[r²SCAN, against HSE06's band edges] Ca3Al3SbSi2O14 in P321, #150, point defect Ni_i: defect's donor level, below the conduction-band bottom = 1.50 eV, defect's deepest level, from the nearer band edge = 2.81 eV
[r²SCAN, against HSE06's band edges] wurtzite-stannite Cu2HgGeS4, point defect P_i: defect's donor level, below the conduction-band bottom = 0.67 eV, defect's acceptor level, above the valence-band top = 1.08 eV, defect's deepest level, from the nearer band edge = 0.51 eV
[a hydrogen-like model (on r²SCAN's band mass)] Cd2OSe in I-42d, #122, point defect Li_i (remark: a hydrogen-like estimate): defect's donor level, below the conduction-band bottom = 0.01 eV, defect's deepest level, from the nearer band edge = 0.01 eV
[r²SCAN, against HSE06's band edges] InAlP2 in P-4m2, Cr on In's site: defect's donor level, below the conduction-band bottom = 1.76 eV, defect's acceptor level, above the valence-band top = 1.27 eV, defect's deepest level, from the nearer band edge = 1.00 eV
[r²SCAN+rVV10, against HSE06's band edges] tetradymite-type Bi2Te2Se in R-3m, interstitial C: defect's donor level, below the conduction-band bottom = 0.27 eV, defect's deepest level, from the nearer band edge = 0.27 eV
[r²SCAN, against HSE06's band edges] pyrochlore Sc2Si2O7 in Fd-3m, interstitial Fe: defect's donor level, below the conduction-band bottom = 1.00 eV, defect's deepest level, from the nearer band edge = 2.54 eV
[a hydrogen-like model (on r²SCAN's band mass)] RuSeS in P213, #198, point defect Rh_Ru (remark: a hydrogen-like estimate): defect's donor level, below the conduction-band bottom = 0.01 eV, defect's deepest level, from the nearer band edge = 0.01 eV
[r²SCAN, against HSE06's band edges] BaAs2O6 in C2/c, #15, point defect H_i: defect's donor level, below the conduction-band bottom = 1.58 eV, defect's deepest level, from the nearer band edge = 1.58 eV, defect's acceptor level, above the valence-band top = 3.42 eV, formation energy of interstitial H⁺ at the valence-band top = -2.38 eV